Simulation summary

crystal	symmetry	case	measured	theory	remark	result
GaSb0.8125As0.1875/Ga0.6875In0.3125As, pseudomorphic on In0.375Al0.625As(001)	-	-	-	HSE06 with spin–orbit coupling	-	conduction-band edge of the second layer above that of the first layer -0.678 eV; valence-band edge of the first layer above that of the second layer 0.723 eV; calculated bandgap of the first layer 0.673 eV; calculated bandgap of the second layer 0.719 eV
Pm-3m RuAl(100) on a Fm-3m SrO(100) substrate	-	-	-	r2SCAN+rVV10	this method failed a lab check: work of separation	W_sep 1.44 J/m^2
Cmc21 SrBi2Ta2O9(100) on Fd-3m C(100)	-	-	-	r2SCAN+rVV10 with HSE06 band edges	-	valence-band edge of the film above that of the substrate -1.38 eV
P63/mmc Cd(0001) on Fd-3m C(111)	-	-	-	r2SCAN+rVV10 with HSE06 band edges	this method failed a lab check: a barrier's change between two metals on one substrate	electron injection barrier 4.03 eV; hole injection barrier 1.28 eV
Fm-3m Pt(100) on P-3m1 La2O2Se(01-11)	-	-	-	r2SCAN+rVV10	-	shortest nearest-neighbour distance across the interface 2.10 Å; interface dipole 1.92 eV
Fm-3m KBr(100)/P2_12_12_1 Rb2S5(001) junction	-	-	-	r2SCAN+rVV10 with HSE06 band edges	-	valence-band edge of the film above that of the substrate -1.39 eV; conduction-band edge of the film above that of the substrate 1.37 eV
Rh3InSn	R-3m	-	-	DFT-r2SCAN	-	calculated E_gap 0.00 eV
P-3m1 SnSe2(0001) on a R-3m Bi2Se3(0001) substrate	-	-	-	r2SCAN+rVV10	-	W_sep 0.242 J/m^2; shortest nearest-neighbour distance across the interface 3.42 Å; interface dipole -0.0250 eV
TlS	Fm-3m	-	TlS (I4/mcm): band gap = 0.9 eV	DFT-r2SCAN	-	calculated E_gap 0.00 eV
I-42d SiO2(001)/Fd-3m Ge(111) junction	-	-	-	r2SCAN+rVV10 with HSE06 band edges	-	valence-band edge of the film above that of the substrate -4.14 eV; conduction-band edge of the film above that of the substrate 3.02 eV
L21 Ru2VGe	-	-	-	DFT-r2SCAN	-	ρ 10.10 g/cc; E_compound − E_competing phases -76 meV/atom; cohesive energy E_c 5.71 eV per atom; total density of states (TDOS) at E_F 0.65 per eV per atom
I4/mmm CaO2(001) on P4/nmm BiOI(001)	-	-	-	r2SCAN+rVV10 with HSE06 band edges	-	valence-band edge of the film above that of the substrate 0.472 eV; conduction-band edge of the film above that of the substrate 3.57 eV
TmNi2RuBe2	Cmmm	(150) surface, no spin	-	DFT (LDA)	-	surface formation energy 2.56 J/m^2
W4Cr	I4/mmm	-	-	DFT-r2SCAN	-	ΔE_f 0.10 eV per atom
Pca2_1 HfO2(100) covered by Fm-3m Al(100), fit 2	-	-	Al on HfO2: Schottky barrier for electrons = 2.3 eV (film, zero-field, Al/HfO2/SiO2/Si stack, internal photoemission)	r2SCAN+rVV10 with HSE06 band edges	this method failed a lab check: a barrier's change between two metals on one substrate	electron injection barrier 1.11 eV; hole injection barrier 4.93 eV
2D heterostructure TeO2/MoO3	-	-	-	HSE06 with r2SCAN's spin-orbit shift	unreliable, as it has next to no gap	calculated bandgap of the bottom layer 3.04 eV; calculated bandgap of the top layer 3.67 eV
Zn(0001) on top of TiO2-terminated BaTiO3(001)	-	-	-	r2SCAN+rVV10	this method failed a lab check: a work of adhesion's change between two substrates	W_sep 0.740 J/m^2; W_ad (capped at 2γ_metal) 0.741 J/m^2
Mg2Zr2N	P-3m1	-	-	vdW-DF-cx	-	mean atomic volume 18.8 Å³/atom
I4/mmm PbF4(001) on a Fm-3m LiF(100) substrate	-	-	-	r2SCAN+rVV10	-	W_sep 0.151 J/m^2; shortest nearest-neighbour distance across the interface 2.54 Å; interface dipole 0.458 eV
InAs/Al0.5625Ga0.4375As0.5625Sb0.4375, pseudomorphic on InP(001)	-	-	-	HSE06 with spin–orbit coupling	-	conduction-band edge of the second layer above that of the first layer 1.09 eV; valence-band edge of the first layer above that of the second layer 0.0463 eV; calculated bandgap of the first layer 0.319 eV; calculated bandgap of the second layer 1.46 eV
F-43m CdTe(110) on F-43m YPtSb(110)	-	-	-	r2SCAN+rVV10 with HSE06 band edges	-	valence-band edge of the film above that of the substrate -1.57 eV; conduction-band edge of the film above that of the substrate -0.921 eV
Sn(100) on top of InTaO4(010)	-	-	-	r2SCAN+rVV10	-	separation between the metal and substrate slabs 2.23 Å
HoB3	Pmc21	-	-	DFT-r2SCAN	-	ΔE_f -0.63 eV per atom
Ir2Si on Si(001)	-	-	-	DFT-r2SCAN	-	specific interface energy γ_i 0.0640 J/m^2